Calculated properties

sigma-5 (210)[001] symmetric tilt grain boundary in fcc Cu with Ru impurity, areal solute density 1/0.86 nm⁻² by r²SCAN (remark: not checked against measurements) => free surface segregation energy E_seg (bulk Cu substitutional reference, most stable site on either fracture surface, exothermic negative) -0.12 eV
Pt at the coincidence interface of Cu(111) with bcc Ta(110), one solute atom per 0.78 nm², matched at 14:10 surface cells, rotated by 10.2°, Ta strained by 3.1% and -2.7% by r²SCAN (remark: not checked against measurements; an idealized interface, with no sites tried inside the Ta; the conductor would break within itself first) => solute segregation energy to the free Cu fracture surface relative to a substitutional site in bulk Cu (negative if bound) -0.18 eV
Zr at the coincidence-site-lattice (CSL) interface of Cu(111) and trigonal Ta2N(0001) with Ta termination, area per solute 0.72 nm², supercell with 13:9 surface cells, rotation angle 13.9°, in-plane strains in Ta2N of -1.2% and -1.2% by r²SCAN (remark: not checked against measurements; an idealized interface, with no sites tried inside the Ta2N; the conductor would break within itself first) => fracture-surface segregation energy of a solute from a substitutional site in bulk Cu to the Ta2N fracture surface, negative if bound -0.53 eV
Ru at the Cu/TaN coincidence phase boundary, (111) plane of Cu against the N-terminated (0001) plane of WC-type TaN, area per solute 0.66 nm², supercell with 4:3 surface cells, rotation angle 30°, in-plane strains in TaN of -0.6% and -0.6% by r²SCAN (remark: not checked against measurements; an idealized interface, with no sites tried inside the TaN; the fracture surfaces are metastable) => fracture-surface segregation energy of a solute from a substitutional site in bulk Cu to the TaN fracture surface, negative if bound -0.24 eV
Pd segregant at the coincidence interface between Cu(111) and β-Si3N4(0001), area per solute 0.50 nm², supercell with 9:1 surface cells, rotation angle 0°, in-plane strains in Si3N4 of -0.3% and -0.3% by r²SCAN (remark: not checked against measurements; an idealized interface, with no sites tried inside the Si3N4; the conductor would break within itself first; the fracture surfaces are metastable) => solute segregation energy to the free Cu fracture surface relative to a substitutional site in bulk Cu (negative if bound) -0.14 eV
In at the Cu(111)/TiN(111) coincidence interface with Ti-terminated TiN, area per solute 0.66 nm², supercell with 4:3 surface cells, rotation angle 30°, in-plane strains in TiN of -2.4% and -2.4% by r²SCAN (remark: not checked against measurements; an idealized interface, with no sites tried inside the TiN; the conductor would break within itself first) => fracture-surface segregation energy of a solute from a substitutional site in bulk Cu to the TiN fracture surface, negative if bound -0.93 eV